Relaxed structures from a DFT study of these cases:
- interstitial S in Ni2Si (Pnma)
- a neutral Ni vacancy in Ni2Si (Pnma); the lowest of the inequivalent Ni sites
- S trapped at a vacancy of Ni in Ni2Si (Pnma); the lowest of the inequivalent Ni sites
- a neutral Si vacancy in Ni2Si (Pnma)
- S trapped at a vacancy of Si in Ni2Si (Pnma)
- S migration by the interstitial mechanism in Ni2Si (Pnma)

They can include metastable forms, forms that only their symmetry keeps from distorting, and reference structures, such as a clean host or a free molecule. Many lattices were held, and may come from another functional. Learned potentials proposed many of the starting structures, and made any amorphous part.

A supercell (64 Ni, 1 S and 32 Si atoms), relaxed in r2SCAN:
97
Lattice="0 7.394 7.0094 0 -7.394 7.0094 9.878 0 -7.0094" pbc="T T T"
Ni 9.049 0.937 -3.923
Ni 5.773 -0.916 -3.087
Si 8.457 -0.926 -2.753
Si 8.497 2.764 -2.686
Ni 7.215 -2.786 -2.107
Ni 7.209 0.928 -2.086
Ni 9.674 -2.804 -1.462
Ni 4.744 0.917 -1.471
Ni 9.683 0.924 -1.477
Ni 9.699 4.638 -1.356
Si 6.027 -0.912 -0.826
Si 5.937 2.779 -0.788
Ni 3.329 -0.926 -0.454
Ni 8.322 -0.932 -0.524
Ni 8.244 -4.605 -0.411
Ni 8.276 2.726 -0.382
Ni 6.596 -2.791 0.308
Ni 1.625 0.938 0.442
Ni 6.536 0.965 0.375
Ni 6.496 4.621 0.507
Si 8.825 -6.441 0.846
Si 3.878 -2.798 0.755
Si 8.859 -2.768 0.786
Si 3.909 0.922 0.778
Si 8.884 0.913 0.776
Si 8.785 4.6 0.826
Ni 5.136 -4.738 1.338
Ni 5.121 -0.947 1.367
Ni 0.184 -0.929 1.457
Ni 5.129 2.77 1.467
Ni 7.602 -0.765 1.714
Ni 2.643 -0.907 1.983
Ni 2.69 2.748 2.031
Ni 7.615 -4.599 2.075
Ni 7.606 2.755 2.082
Ni 7.598 6.468 2.098
Si 5.944 -2.929 2.383
Si 6.359 -6.457 2.693
Si 1.431 -2.781 2.714
Si 1.438 0.924 2.714
Si 6.308 0.92 2.671
Si 6.351 4.611 2.74
Ni 3.891 -2.763 3.101
Ni 9.253 -2.804 3.104
Ni 4.022 0.93 3.071
Ni 9.063 0.904 3.094
Ni 4.076 4.62 3.09
Ni 9.044 4.601 3.082
S 7.377 -1.814 3.507
Ni 0.859 -4.631 3.928
Ni 5.759 -4.614 3.908
Ni 0.857 -0.928 3.914
Ni 5.515 -0.864 3.94
Ni 5.761 2.748 3.913
Ni 0.899 2.771 3.936
Si 3.495 -4.634 4.315
Si 3.307 -0.908 4.283
Si 8.46 2.749 4.309
Si 3.497 2.774 4.297
Si 3.509 6.473 4.292
Si 8.883 -0.79 4.629
Ni 7.199 0.897 4.925
Ni 2.277 -6.454 4.988
Ni 2.225 -2.802 4.984
Ni 2.24 0.954 4.977
Ni 2.292 4.602 5.017
Ni 7.228 -2.942 5.267
Ni 4.753 4.614 5.546
Ni 4.699 -2.763 5.558
Ni 4.714 0.922 5.565
Ni 9.681 1.028 5.659
Si 1.093 -4.593 6.223
Si 1.018 -0.939 6.204
Si 5.949 -0.93 6.232
Si 6.005 2.738 6.153
Si 1.027 2.769 6.229
Si 1.069 6.49 6.255
Ni 3.346 -4.621 6.594
Ni 3.299 -0.936 6.566
Ni 3.306 2.758 6.568
Ni 8.216 -0.915 6.698
Ni 1.64 -2.766 7.444
Ni 1.585 0.916 7.422
Ni 6.585 0.904 7.416
Ni 1.618 4.615 7.461
Si 3.918 -2.763 7.81
Si 3.835 0.888 7.797
Ni 0.215 -4.607 8.464
Ni 0.242 -0.944 8.46
Ni 5.141 -0.898 8.467
Ni 0.195 2.774 8.477
Ni 2.712 -0.907 9.03
Ni 2.665 2.753 9.032
Si 1.59 -2.792 9.724
Si 1.45 0.933 9.702
Ni 4.081 0.927 10.088
Ni 1.053 -0.935 10.916

A supercell (64 Ni, 1 S and 32 Si atoms), relaxed in r2SCAN:
97
Lattice="0 7.394 7.0094 0 -7.394 7.0094 9.878 0 -7.0094" pbc="T T T"
Ni 9.064 0.917 -3.926
Ni 5.808 -0.941 -3.039
Si 8.483 -0.933 -2.727
Si 8.459 2.69 -2.67
Ni 7.212 -2.796 -2.091
Ni 7.203 0.896 -2.077
Ni 9.664 4.611 -1.554
Ni 9.696 -2.784 -1.487
Ni 9.68 0.934 -1.469
Ni 4.752 0.903 -1.419
Si 6.017 -0.928 -0.773
Si 5.99 2.776 -0.829
Ni 8.296 -0.924 -0.489
Ni 8.255 -4.633 -0.439
Ni 3.24 -0.921 -0.418
Ni 8.27 2.782 -0.407
Ni 6.575 -2.799 0.389
Ni 1.603 0.915 0.436
Ni 6.581 0.949 0.387
Ni 6.561 4.644 0.409
Si 8.869 -2.783 0.684
Si 8.859 0.931 0.736
Si 8.847 -6.439 0.83
Si 3.878 -2.763 0.796
Si 3.878 0.922 0.792
Si 8.873 4.556 0.846
Ni 5.128 -4.618 1.408
Ni 5.139 -0.923 1.424
Ni 5.137 2.771 1.402
Ni 0.225 -0.928 1.547
Ni 7.578 -0.923 1.853
Ni 7.548 -4.756 1.977
Ni 2.694 -0.922 2.058
Ni 2.671 2.785 2.055
Ni 7.598 2.815 2.071
Ni 7.607 6.465 2.121
Si 6.333 0.945 2.638
Si 6.326 -6.506 2.69
Si 1.474 -2.759 2.715
Si 6.393 -2.796 2.657
Si 1.461 0.922 2.715
Si 6.339 4.627 2.688
Ni 8.939 -3.073 2.92
Ni 9.107 1.063 2.977
Ni 4.113 -2.76 3.082
Ni 4.072 0.929 3.08
Ni 4.075 4.623 3.097
Ni 9.082 4.627 3.082
Si 9.082 -1.054 3.52
Ni 5.754 -4.663 3.882
Ni 0.927 -4.606 3.926
Ni 0.888 -0.922 3.942
Ni 5.755 -0.92 3.915
Ni 0.865 2.759 3.918
Ni 5.671 2.835 3.88
Si 3.518 -4.594 4.31
Si 3.483 -0.921 4.317
Si 3.459 2.766 4.305
Si 8.563 2.822 4.305
Si 3.578 6.474 4.346
Ni 7.11 1.214 4.84
Ni 7.152 -2.936 4.91
Ni 2.328 -6.373 5.045
Ni 2.267 -2.765 4.976
S 7.641 -0.814 4.954
Ni 2.248 0.922 4.969
Ni 2.29 4.575 5.001
Ni 9.66 0.939 5.528
Ni 4.697 -2.805 5.567
Ni 4.679 0.939 5.566
Ni 4.733 4.653 5.588
Si 1.032 -4.628 6.216
Si 0.997 -0.925 6.212
Si 1.019 2.785 6.205
Si 5.954 2.775 6.191
Si 0.929 6.463 6.295
Si 5.621 -0.945 6.389
Ni 3.305 -4.617 6.603
Ni 3.255 -0.926 6.618
Ni 3.297 2.782 6.591
Ni 8.406 -0.961 6.825
Ni 1.582 -2.768 7.449
Ni 1.596 0.924 7.426
Ni 6.536 0.877 7.39
Ni 1.599 4.623 7.435
Si 3.867 -2.774 7.827
Si 3.871 0.928 7.825
Ni 0.221 -4.645 8.433
Ni 0.222 -0.926 8.497
Ni 0.247 2.775 8.456
Ni 5.12 -0.925 8.581
Ni 2.697 -0.934 9.082
Ni 2.705 2.808 9.059
Si 1.532 0.963 9.72
Si 1.419 -2.764 9.762
Ni 4.076 0.933 10.114
Ni 1.235 -0.843 11.066

A supercell (64 Ni, 1 S and 32 Si atoms), relaxed in r2SCAN:
97
Lattice="0 7.394 7.0094 0 -7.394 7.0094 9.878 0 -7.0094" pbc="T T T"
Ni 9.078 0.954 -3.907
Ni 5.785 -0.88 -3.115
Si 8.443 -0.892 -2.717
Si 8.677 2.754 -2.592
Ni 7.225 -2.773 -2.118
Ni 7.205 1.026 -2.128
Ni 9.662 -2.772 -1.487
Ni 4.743 0.941 -1.447
Ni 9.682 0.877 -1.432
Ni 9.691 4.623 -1.413
Si 6.048 -0.895 -0.89
Si 5.967 2.774 -0.79
Ni 3.279 -0.903 -0.469
Ni 8.292 -4.628 -0.429
Ni 8.29 -0.917 -0.429
Ni 8.281 2.724 -0.372
Ni 6.671 -2.773 0.248
Ni 1.59 0.925 0.421
Ni 6.61 0.928 0.387
Ni 6.449 4.622 0.565
Si 3.779 -2.773 0.708
Si 8.941 -2.772 0.731
Si 8.85 -6.442 0.842
Si 3.84 0.935 0.781
Si 8.851 0.898 0.841
Si 8.759 4.622 0.798
Ni 5.138 -4.685 1.268
Ni 5.137 -0.861 1.268
Ni 5.141 2.714 1.449
Ni 0.173 -0.93 1.473
Ni 2.646 -0.912 1.996
Ni 2.725 2.73 2.035
Ni 7.641 -4.621 2.062
Ni 7.641 -0.923 2.061
Ni 7.601 2.736 2.076
Ni 7.601 6.51 2.076
Si 5.747 -2.773 2.188
Si 6.332 -6.411 2.674
Si 1.405 -2.772 2.718
Si 1.458 0.909 2.704
Si 6.332 0.867 2.673
Si 6.4 4.622 2.767
Ni 9.434 -2.774 2.987
Ni 3.817 -2.773 3.118
Ni 4.074 0.895 3.079
Ni 9.076 0.898 3.101
Ni 4.123 4.621 3.094
Ni 9.01 4.623 3.071
S 7.402 -2.77 3.409
Ni 0.85 -4.622 3.925
Ni 5.679 -4.526 3.866
Ni 5.679 -1.019 3.866
Ni 0.85 -0.922 3.925
Ni 5.785 2.728 3.893
Ni 0.999 2.767 3.929
Si 3.452 -4.633 4.327
Si 3.453 -0.912 4.327
Si 8.443 2.742 4.293
Si 3.521 2.761 4.287
Si 3.521 6.481 4.287
Si 8.677 -0.903 4.417
Ni 7.205 0.823 4.881
Ni 2.267 -6.461 4.978
Ni 2.214 -2.772 5.004
Ni 2.268 0.915 4.979
Ni 2.307 4.622 5.042
Ni 7.212 -2.775 5.412
Ni 4.76 4.62 5.549
Ni 4.684 -2.773 5.579
Ni 4.744 0.908 5.561
Ni 9.682 0.972 5.578
Si 6.049 2.743 6.119
Si 1.041 -4.598 6.213
Si 1.042 -0.946 6.213
Si 5.967 -0.926 6.219
Si 1.005 2.76 6.235
Si 1.006 6.484 6.235
Ni 3.279 2.751 6.54
Ni 3.306 -4.612 6.594
Ni 3.306 -0.933 6.594
Ni 8.28 -0.876 6.636
Ni 1.589 0.925 7.43
Ni 6.61 0.92 7.396
Ni 1.626 -2.772 7.463
Ni 1.545 4.622 7.456
Si 3.922 -2.773 7.825
Si 3.841 0.914 7.791
Ni 0.261 -4.644 8.458
Ni 0.26 -0.9 8.457
Ni 5.141 -0.866 8.459
Ni 0.173 2.782 8.483
Ni 2.725 -0.88 9.045
Ni 2.646 2.761 9.004
Si 1.457 0.941 9.714
Si 1.739 -2.772 9.761
Ni 4.074 0.955 10.089
Ni 0.998 -0.918 10.937

A supercell (64 Ni, 1 S and 32 Si atoms), relaxed in r2SCAN:
97
Lattice="0 7.394 7.0094 0 -7.394 7.0094 9.878 0 -7.0094" pbc="T T T"
Ni 9.033 0.905 -3.911
Ni 5.819 -0.954 -3.057
Si 8.458 -0.936 -2.724
Si 8.427 2.665 -2.637
Ni 7.216 -2.797 -2.054
Ni 7.185 0.882 -2.024
Ni 9.709 -2.749 -1.514
Ni 9.64 4.563 -1.472
Ni 4.726 0.882 -1.425
Ni 9.691 0.924 -1.398
Si 5.989 -0.943 -0.768
Si 5.909 2.775 -0.795
Ni 8.229 -0.93 -0.483
Ni 8.274 -4.605 -0.433
Ni 3.198 -0.925 -0.428
Ni 8.177 2.792 -0.416
Ni 6.621 -2.791 0.438
Ni 1.58 0.922 0.423
Ni 6.448 0.937 0.436
Ni 6.567 4.621 0.432
Si 8.95 -2.753 0.662
Si 8.677 0.99 0.727
Si 8.854 -6.458 0.804
Si 3.849 -2.753 0.797
Si 3.869 0.915 0.784
Si 8.875 4.576 0.805
Ni 5.146 -4.576 1.446
Ni 5.114 -0.951 1.435
Ni 0.189 -0.929 1.523
Ni 5.119 2.792 1.461
Ni 7.564 -0.919 1.911
Ni 7.548 -4.797 1.969
Ni 2.667 -0.917 2.059
Ni 2.679 2.728 2.053
Ni 7.592 2.8 2.057
Ni 7.616 6.462 2.08
Si 6.336 -6.522 2.713
Si 1.439 -2.769 2.717
Si 6.374 -2.808 2.704
Si 1.406 0.927 2.69
Si 6.375 0.941 2.721
Si 6.369 4.622 2.703
Ni 8.776 -3.1 2.945
Ni 9.022 0.997 3.01
Ni 4.106 -2.753 3.085
S 9.43 -1.152 3.117
Ni 4.105 0.913 3.066
Ni 4.096 4.62 3.104
Ni 9.045 4.616 3.066
Ni 5.784 -4.667 3.913
Ni 0.876 -4.619 3.906
Ni 0.856 -0.918 3.913
Ni 5.78 -0.928 3.902
Ni 0.818 2.771 3.913
Ni 5.747 2.812 3.923
Si 3.544 -4.587 4.313
Si 3.499 -0.92 4.31
Si 3.512 2.762 4.294
Si 8.514 2.802 4.301
Si 3.601 6.47 4.352
Si 7.959 -0.858 4.556
Ni 2.272 0.932 4.903
Ni 2.319 -6.328 5.039
Ni 7.15 -2.875 4.968
Ni 2.272 -2.769 4.962
Ni 7.161 1.109 4.953
Ni 2.293 4.541 5.024
Ni 4.734 0.918 5.533
Ni 9.659 0.942 5.548
Ni 4.715 -2.764 5.565
Ni 4.74 4.652 5.601
Si 1.172 -0.899 6.122
Si 1.04 -4.6 6.21
Si 5.938 -0.939 6.238
Si 1.083 2.776 6.182
Si 5.968 2.784 6.231
Si 0.878 6.45 6.309
Ni 3.323 -4.602 6.607
Ni 3.387 -0.915 6.608
Ni 3.378 2.784 6.581
Ni 8.302 -0.945 6.691
Ni 6.541 0.896 7.419
Ni 1.803 0.996 7.378
Ni 1.568 -2.732 7.468
Ni 1.575 4.609 7.45
Si 3.871 -2.771 7.831
Si 4.011 0.936 7.815
Ni 0.269 -0.635 8.176
Ni 0.207 -4.619 8.449
Ni 0.224 2.705 8.415
Ni 5.164 -0.953 8.498
Ni 2.708 -0.93 9.046
Ni 2.715 2.837 9.058
Si 1.554 0.994 9.681
Si 1.559 -2.818 9.786
Ni 4.082 0.929 10.109
Ni 1.347 -0.83 11.104

A supercell (63 Ni, 1 S and 32 Si atoms), relaxed in r2SCAN:
96
Lattice="0 7.394 7.0094 0 -7.394 7.0094 9.878 0 -7.0094" pbc="T T T"
Ni 9.03 0.964 -3.925
Ni 5.792 -0.924 -3.082
Si 8.463 -0.924 -2.727
Si 8.413 2.789 -2.696
Ni 7.207 -2.762 -2.056
Ni 7.207 0.914 -2.055
Ni 9.677 -2.784 -1.463
Ni 4.741 0.921 -1.451
Ni 9.676 0.933 -1.463
Ni 9.646 4.683 -1.388
Si 6 -0.925 -0.804
Si 5.976 2.761 -0.806
Ni 8.242 -4.619 -0.421
Ni 3.369 -0.925 -0.418
Ni 8.276 -0.925 -0.436
Ni 8.242 2.771 -0.42
Ni 6.575 -2.772 0.419
Ni 1.634 0.863 0.449
Ni 6.577 0.922 0.419
Ni 6.492 4.621 0.42
Si 8.747 -6.481 0.792
Si 3.935 -2.78 0.803
Si 8.859 -2.788 0.796
Si 3.935 0.931 0.802
Si 8.86 0.939 0.796
Si 8.748 4.633 0.793
Ni 5.15 -4.621 1.446
Ni 5.18 -0.924 1.443
Ni 5.15 2.773 1.446
S 0.703 -0.924 1.599
Ni 7.627 -0.924 2.05
Ni 2.695 2.822 2.044
Ni 7.603 6.471 2.024
Ni 7.612 -4.604 2.053
Ni 2.775 -0.925 2.091
Ni 7.612 2.756 2.054
Si 6.393 -6.472 2.711
Si 6.373 -2.768 2.701
Si 6.373 0.92 2.701
Si 6.393 4.624 2.711
Si 1.523 -2.917 2.818
Si 1.522 1.068 2.818
Ni 4.097 -2.794 3.101
Ni 9.011 -2.77 3.089
Ni 4.096 0.945 3.1
Ni 9.011 0.921 3.089
Ni 4.11 4.628 3.082
Ni 9.031 4.583 3.085
Ni 5.8 -4.627 3.92
Ni 0.89 -0.925 3.85
Ni 5.79 -0.924 3.926
Ni 5.798 2.779 3.919
Ni 0.804 -4.694 3.97
Ni 0.804 2.845 3.97
Si 3.528 -4.638 4.314
Si 3.53 -0.925 4.346
Si 8.434 -0.924 4.315
Si 3.526 2.789 4.314
Si 8.414 2.757 4.313
Si 3.516 6.469 4.294
Ni 2.259 -6.477 4.94
Ni 2.259 4.629 4.94
Ni 2.269 -2.786 4.981
Ni 7.176 -2.771 4.961
Ni 2.268 0.935 4.98
Ni 7.176 0.925 4.96
Ni 4.715 -2.797 5.564
Ni 4.715 0.948 5.563
Ni 9.646 0.863 5.622
Ni 4.74 4.623 5.558
Si 1.149 6.47 6.014
Si 1.02 -4.658 6.237
Si 1.032 -0.925 6.176
Si 5.871 -0.924 6.22
Si 1.018 2.809 6.237
Si 5.975 2.784 6.203
Ni 3.3 -4.638 6.586
Ni 3.304 -0.924 6.607
Ni 8.114 -0.924 6.568
Ni 3.297 2.79 6.586
Ni 1.599 -2.786 7.42
Ni 1.598 0.937 7.42
Ni 6.491 0.925 7.429
Ni 1.633 4.682 7.457
Si 3.884 -2.776 7.807
Si 3.884 0.928 7.806
Ni 0.201 -0.925 8.413
Ni 0.206 -4.683 8.464
Ni 5.115 -0.924 8.483
Ni 0.207 2.833 8.464
Ni 2.667 -0.925 9.064
Ni 2.696 2.723 9.053
Si 1.402 -2.774 9.683
Si 1.403 0.926 9.683
Ni 4.11 0.917 10.091
Ni 0.815 -0.924 10.84

A supercell (63 Ni, 1 S and 32 Si atoms), relaxed in r2SCAN:
96
Lattice="0 7.394 7.0094 0 -7.394 7.0094 9.878 0 -7.0094" pbc="T T T"
S 9.736 -0.924 -5.051
Ni 9.041 0.927 -3.949
Ni 5.757 -0.924 -3.082
Si 8.451 2.768 -2.713
Si 8.457 -0.925 -2.608
Ni 7.193 -2.763 -2.087
Ni 7.192 0.914 -2.087
Ni 9.671 -2.758 -1.446
Ni 4.729 0.91 -1.442
Ni 9.672 0.908 -1.447
Ni 9.671 4.65 -1.416
Si 5.986 -0.925 -0.804
Si 5.964 2.76 -0.81
Ni 8.227 -4.571 -0.451
Ni 8.227 2.722 -0.451
Ni 3.306 -0.924 -0.401
Ni 8.255 -0.925 -0.368
Ni 6.576 -2.768 0.415
Ni 1.633 0.921 0.428
Ni 6.577 0.919 0.415
Ni 6.546 4.614 0.415
Si 8.81 -6.399 0.714
Si 8.81 4.55 0.714
Si 3.899 -2.768 0.804
Si 8.858 -2.784 0.82
Si 3.9 0.919 0.804
Si 8.858 0.935 0.82
Ni 5.157 -4.613 1.435
Ni 5.176 -0.924 1.443
Ni 5.157 2.765 1.435
Ni 2.706 2.837 2.031
Ni 7.619 -4.62 2.053
Ni 2.721 -0.925 2.076
Ni 7.628 -0.924 2.084
Ni 7.619 2.769 2.053
Ni 7.549 6.471 2.077
Si 6.341 -6.456 2.699
Si 6.377 -2.773 2.697
Si 6.376 0.924 2.697
Si 6.343 4.608 2.7
Si 1.587 -2.858 2.756
Si 1.587 1.009 2.756
Ni 4.101 -2.785 3.089
Ni 9.037 -2.776 3.098
Ni 4.1 0.935 3.089
Ni 9.037 0.927 3.097
Ni 4.088 4.633 3.088
Ni 9.04 4.618 3.061
Ni 0.848 -4.64 3.945
Ni 5.776 -4.617 3.919
Ni 0.92 -0.926 3.889
Ni 5.797 -0.925 3.93
Ni 0.848 2.791 3.945
Ni 5.775 2.769 3.919
Si 3.505 -4.628 4.303
Si 3.526 -0.926 4.312
Si 8.458 -0.924 4.317
Si 3.505 2.779 4.303
Si 8.451 2.776 4.296
Si 3.49 6.469 4.316
Ni 7.201 -2.784 4.947
Ni 7.2 0.936 4.947
Ni 2.264 -6.465 4.956
Ni 2.28 -2.776 4.988
Ni 2.28 0.925 4.988
Ni 2.264 4.617 4.957
Ni 4.736 -2.779 5.556
Ni 4.736 0.928 5.556
Ni 9.671 0.895 5.594
Ni 4.729 4.635 5.567
Si 1.048 -4.625 6.217
Si 1.045 -0.925 6.214
Si 5.929 -0.925 6.214
Si 1.048 2.776 6.217
Si 5.963 2.785 6.199
Si 1.079 6.47 6.154
Ni 3.336 -4.62 6.58
Ni 3.323 -0.925 6.59
Ni 8.171 -0.925 6.579
Ni 3.337 2.771 6.579
Ni 1.612 -2.778 7.436
Ni 1.612 0.929 7.435
Ni 6.546 0.932 7.424
Ni 1.633 4.623 7.437
Si 3.902 -2.771 7.802
Si 3.902 0.922 7.802
Ni 0.221 -4.659 8.47
Ni 0.209 -0.924 8.457
Ni 5.133 -0.924 8.462
Ni 0.22 2.81 8.469
Ni 2.706 2.709 9.04
Ni 2.674 -0.925 9.06
Si 1.421 -2.77 9.711
Si 1.422 0.921 9.711
Ni 4.087 0.912 10.097
Ni 0.855 -0.924 10.908

A supercell (63 Ni, 1 S and 32 Si atoms), relaxed in r2SCAN:
96
Lattice="0 7.394 7.0094 0 -7.394 7.0094 9.878 0 -7.0094" pbc="T T T"
Ni 9.066 0.925 -3.92
Ni 5.901 -0.925 -3.095
Si 8.456 -0.925 -2.675
Si 8.457 2.79 -2.703
Ni 7.221 -2.79 -2.051
Ni 7.221 0.94 -2.052
Ni 9.691 -2.779 -1.44
Ni 4.741 0.913 -1.417
Ni 9.691 0.931 -1.439
Ni 9.648 4.689 -1.434
Si 6.004 -0.924 -0.8
Si 5.988 2.755 -0.811
Ni 8.262 -4.615 -0.431
Ni 3.288 -0.923 -0.421
Ni 8.283 -0.925 -0.409
Ni 8.262 2.766 -0.43
Ni 6.584 -2.764 0.423
Ni 6.583 0.914 0.422
Ni 6.529 4.608 0.411
Ni 1.441 0.765 0.483
Si 8.804 -6.458 0.77
Si 3.812 -2.768 0.817
Si 8.855 -2.784 0.803
Si 3.814 0.92 0.817
Si 8.854 0.936 0.803
Si 8.803 4.609 0.77
Ni 5.141 -4.587 1.426
Ni 5.109 -0.925 1.414
Ni 5.141 2.739 1.425
Si 0.212 -0.924 1.777
Ni 7.595 -0.923 2.038
Ni 7.706 6.469 2.017
Ni 7.619 -4.61 2.056
Ni 2.608 -0.923 2.071
Ni 2.691 2.819 2.059
Ni 7.619 2.76 2.056
Si 6.427 -6.466 2.692
Si 6.343 -2.772 2.69
Si 6.342 0.923 2.689
Si 6.426 4.617 2.692
Si 1.536 -2.862 2.812
Si 1.537 1.014 2.813
Ni 4.058 -2.77 3.094
Ni 9.007 -2.764 3.082
Ni 4.058 0.923 3.095
Ni 9.007 0.915 3.083
Ni 4.167 4.622 3.08
Ni 9.065 4.619 3.089
Ni 5.787 -4.629 3.911
Ni 5.77 -0.924 3.911
Ni 5.787 2.781 3.911
Ni 0.843 -4.662 3.965
Ni 0.885 -0.924 3.954
Ni 0.843 2.815 3.967
Si 3.519 -4.639 4.313
Si 3.503 -0.924 4.338
Si 8.361 -0.924 4.278
Si 3.519 2.791 4.314
Si 8.457 2.755 4.307
Si 3.66 6.47 4.295
Ni 2.299 -6.488 4.908
Ni 7.167 -2.794 4.937
Ni 7.168 0.945 4.938
Ni 2.299 4.64 4.91
Ni 2.279 -2.782 5.009
Ni 2.279 0.934 5.011
Ni 4.718 -2.804 5.566
Ni 9.649 0.858 5.574
Ni 4.719 0.955 5.565
Ni 4.741 4.633 5.594
S 1.183 6.47 5.942
Si 1.013 -4.67 6.249
Si 5.873 -0.924 6.212
Si 5.987 2.79 6.199
Si 1.042 -0.924 6.253
Si 1.014 2.822 6.25
Ni 3.276 -4.648 6.592
Ni 3.327 -0.925 6.62
Ni 8.091 -0.924 6.552
Ni 3.277 2.799 6.593
Ni 1.621 -2.791 7.442
Ni 1.621 0.942 7.442
Ni 6.529 0.938 7.421
Ni 1.438 4.785 7.492
Si 3.905 -2.784 7.812
Si 3.906 0.935 7.812
Ni 0.212 -4.64 8.481
Ni 0.209 -0.924 8.456
Ni 5.165 -0.925 8.483
Ni 0.211 2.792 8.48
Ni 2.702 -0.924 9.104
Ni 2.691 2.728 9.069
Si 1.405 -2.771 9.699
Si 1.404 0.923 9.698
Ni 4.168 0.924 10.088
Ni 0.795 -0.924 10.863

A supercell (64 Ni, 1 S and 31 Si atoms), relaxed in r2SCAN:
96
Lattice="0 7.394 7.0094 0 -7.394 7.0094 9.878 0 -7.0094" pbc="T T T"
Ni 9.034 0.923 -3.914
Ni 5.844 -0.925 -3.077
Si 8.445 -0.925 -2.677
Si 8.463 2.782 -2.684
Ni 7.21 -2.788 -2.043
Ni 7.209 0.938 -2.045
Ni 9.666 -2.78 -1.44
Ni 4.741 0.917 -1.45
Ni 9.666 0.932 -1.44
Ni 9.661 4.701 -1.358
Si 5.994 -0.924 -0.793
Si 5.968 2.761 -0.8
Ni 8.245 -4.632 -0.415
Ni 3.327 -0.923 -0.431
Ni 8.272 -0.924 -0.397
Ni 8.245 2.783 -0.415
Ni 6.574 -2.771 0.428
Ni 1.657 0.901 0.401
Ni 6.574 0.923 0.428
Ni 6.487 4.614 0.421
Si 8.733 -6.476 0.836
Si 3.917 -2.776 0.798
Si 8.852 -2.783 0.817
Si 3.919 0.929 0.797
Si 8.853 0.935 0.817
Si 8.734 4.628 0.836
Ni 0.189 -0.923 1.34
Ni 5.146 -0.924 1.438
Ni 5.146 -4.61 1.453
Ni 5.147 2.763 1.452
Ni 2.673 2.774 2.049
Ni 7.623 -4.611 2.075
Ni 2.681 -0.924 2.078
Ni 7.618 -0.925 2.067
Ni 7.624 2.761 2.074
Ni 7.62 6.469 2.078
Si 6.391 -6.46 2.714
Si 1.425 -2.773 2.682
Si 6.366 -2.769 2.708
Si 1.425 0.925 2.683
Si 6.366 0.921 2.707
Si 6.393 4.611 2.713
Ni 4.091 -2.767 3.077
Ni 9.029 -2.767 3.113
Ni 4.091 0.919 3.077
Ni 9.03 0.918 3.113
Ni 4.128 4.608 3.071
Ni 9.034 4.622 3.095
Ni 0.836 -4.619 3.912
Ni 5.784 -4.617 3.928
Ni 0.825 -0.924 3.894
Ni 5.786 -0.924 3.929
Ni 0.836 2.771 3.912
Ni 5.785 2.769 3.928
Si 3.509 -4.61 4.29
Si 3.511 -0.924 4.317
Si 8.396 -0.925 4.312
Si 3.509 2.762 4.29
Si 8.463 2.763 4.325
Si 3.592 6.47 4.282
Ni 2.294 -6.437 4.891
Ni 2.243 -2.762 4.934
Ni 2.242 0.914 4.934
Ni 2.294 4.589 4.89
Ni 7.183 -2.79 4.962
Ni 7.182 0.941 4.961
Ni 4.703 -2.79 5.552
Ni 4.703 0.942 5.552
Ni 4.74 4.628 5.56
Ni 9.661 0.845 5.652
Si 1.037 -4.636 6.192
Si 1.026 -0.924 6.197
Si 5.863 -0.924 6.222
Si 1.037 2.788 6.192
Si 5.967 2.784 6.209
S 1.152 6.47 6.198
Ni 3.31 -4.625 6.579
Ni 3.301 -0.924 6.605
Ni 8.084 -0.923 6.595
Ni 3.309 2.778 6.579
Ni 1.613 -2.775 7.424
Ni 1.612 0.928 7.424
Ni 6.486 0.932 7.431
Ni 1.655 4.646 7.408
Si 3.888 -2.778 7.812
Si 3.889 0.931 7.811
Ni 0.207 -4.658 8.43
Ni 0.208 2.811 8.43
Ni 0.216 -0.924 8.486
Ni 5.13 -0.924 8.491
Ni 2.674 -0.924 9.108
Ni 2.672 2.772 9.058
Si 1.405 -2.771 9.7
Si 1.406 0.923 9.701
Ni 4.126 0.937 10.081
Ni 0.841 -0.924 10.994
